First-principles data

According to r2SCAN+rVV10//rev-vdW-DF2, the reaction CH3C(CH2)CHC(CH3)CH2O* → dmpd* + O* on Ru(0001) (dmpd: 2,4-dimethylpentadienyl) (remark: not checked against measurements) has an energy of reaction with all species adsorbed separately of -1.26 eV. According to HSE06, interstitial H in zinc-blende AlAs [F-43m] (in the lowest form on its migration path) (remark: not checked against measurements) has a P_min (q = -1, EF at VBM), lowest principal value of the elastic dipole tensor Pij (P > 0 for expansion) of -2.1 eV, a middle eigenvalue of the elastic dipole tensor, charge state -1, EF at the valence band maximum (positive for lattice expansion) of 0.7 eV and a maximum principal elastic dipole, charge -1, EF − E_VBM = 0 (positive for expansion) of 1.7 eV. At the DD-r2SCAN + one-dimensional multiphonon theory with HSE06 coupling level, a Ru dopant on a Ga site in GaAs (spin state with total moment 1 μB for defect charge 0 and 2 μB for defect charge -1) (remark: the spin is unsure; from an extrapolated curve; depends on where the coupling is taken; such values missed their lab check badly, and real capture can be far faster) shows a σn (direct multiphonon, 300 K, q = 0) of 3.9e-19 cm². According to transition-state theory on rev-vdW-DF2//r2SCAN+rVV10, the etch step (*O)2SiF2 + CF2(g) → (*O)SiF2-CF2-*O (CF2 inserting into the Si-O back bond; once the site has reacted with 1 HF) on α-cristobalite SiO2(101) with 4.9 single Si-OH groups per nm² (1.63 nm² surface cell) (remark: r2SCAN+rVV10 missed its lab check on barriers) has a log10 of the rate per vacant site in s⁻¹ for barrier crossing from the gas phase, 1 Torr and 25 °C of -4.3, a log10 of the rate per vacant site in s⁻¹ for barrier crossing from the gas phase, 1 Torr and 250 °C of -2.1, a log10 of the rate per vacant site in s⁻¹ for barrier crossing from the gas phase, 1 Torr and 600 °C of -0.8, a log10 of the unimolecular rate constant in s⁻¹ at 25 °C, adsorbed state to transition state of 0.8, a log10 of the unimolecular rate constant in s⁻¹ at 250 °C, adsorbed state to transition state of 5.2 and a log10 of the unimolecular rate constant in s⁻¹ at 600 °C, adsorbed state to transition state of 7.5. At the LAK on r2SCAN geometries level, an O atom (bonded to 1 In, 1 Ga and 1 Zn; 3.77 Å from the defect) at an O vacancy holding one H (charge -1; as H on metal; the missing O was bonded to 2 In and 1 Zn; nearest metals In at 2.0 Å, Zn at 2.3 Å, In at 2.5 Å, Ga at 2.8 Å and Ga at 3.4 Å) in In-Ga-Zn oxide (amorphous, 3:2:1 metal atomic ratio) (remark: such values missed their lab check; a learned potential made the glass; it may ionize in a larger cell; metals trap two of the electrons, and in HSE06 such forms are almost never as stable as charge +1) shows a ¹⁷O quadrupolar coupling constant C_Q of -3.22 MHz. At the HSE06 level, an interstitial N atom paired with an interstitial N atom in monoclinic HfO2 [P2_1/c] (charge -1, spin 1/2, about Ci symmetry, nucleus: O with 4 Hf at 2.15 to 2.26 Å, 4.54 Å from the atom with the most spin, mean of 2 alike) shows a ¹⁷O HFC principal value Aii (lowest in magnitude) of -1.99 MHz, an intermediate-magnitude principal value of the ¹⁷O hyperfine tensor of -2.07 MHz, a largest-magnitude principal value of the ¹⁷O hyperfine tensor of -3.56 MHz and an A_iso^core(¹⁷O) of 0.33 MHz. According to LAK with a full core hole on r2SCAN geometries, an O atom (neighbours In at 2.05 Å (which has 4 O), In at 2.07 Å (6 O), In at 2.10 Å (5 O); 2.6 Å from the defect) at an O vacancy (charge 0; the missing O was bonded to 1 In, 1 Ga and 1 Zn; nearest metals Ga at 1.5 Å, Zn at 1.6 Å, In at 2.1 Å, In at 3.2 Å and In at 3.4 Å) in amorphous In-Ga-Zn oxide (In:Ga:Zn = 4:2:3) (remark: such values missed their lab check; a learned potential made the glass) has an O K-edge absorption onset shift relative to the same atom without the defect of -0.26 eV and an E_centroid(with defect) − E_centroid(without defect) for the same atom's O K-edge absorption of -0.19 eV. At the LAK on r2SCAN geometries level, an O atom (bonded to 1 Ga and 2 Zn; 3.23 Å from the defect) at an O vacancy (charge 0; the missing O was bonded to 4 Zn; nearest metals Zn at 1.7 Å, Zn at 1.8 Å, Zn at 2.0 Å, Zn at 2.1 Å and Zn at 2.8 Å) in amorphous In-Ga-Zn oxide (In:Ga:Zn = 1:1:4) (remark: such values missed their lab check; a learned potential made the glass) shows a ¹⁷O quadrupolar coupling constant C_Q of 3.71 MHz.